DFT results

* YTe2 (Immm): r2SCAN+rVV10 colour CIELAB (L*) 61, colour CIELAB (a*) 14, colour CIELAB (b*) 4, colour CIELAB (C*) 15
* Hf2ZrNi4Ge4 (Immm): r2SCAN colour CIELAB (L*) 76, colour CIELAB (a*) -2, colour CIELAB (b*) 3, colour CIELAB (C*) 3
* CaAuGaAl (Amm2): r2SCAN colour CIELAB (L*) 80, colour CIELAB (a*) 1, colour CIELAB (b*) -1, colour CIELAB (C*) 1
* CdPdBr5 (C2/c): r2SCAN+rVV10 colour CIELAB (L*) 61, colour CIELAB (a*) -1, colour CIELAB (b*) 17, colour CIELAB (C*) 17
* Sc4Mg3Au (P4/mmm): r2SCAN colour CIELAB (L*) 78, colour CIELAB (a*) 0.00, colour CIELAB (b*) 1, colour CIELAB (C*) 1
* IrPd3In4 (P4/mmm): r2SCAN colour CIELAB (L*) 73, colour CIELAB (a*) 2, colour CIELAB (b*) 3, colour CIELAB (C*) 4
* Sr5Zn4Ga (P4/mmm): r2SCAN colour CIELAB (L*) 83, colour CIELAB (a*) -1, colour CIELAB (b*) 0.00, colour CIELAB (C*) 1
* Ba4Rh2AgZn (P-6m2): r2SCAN+rVV10 colour CIELAB (L*) 74, colour CIELAB (a*) -3, colour CIELAB (b*) -2, colour CIELAB (C*) 3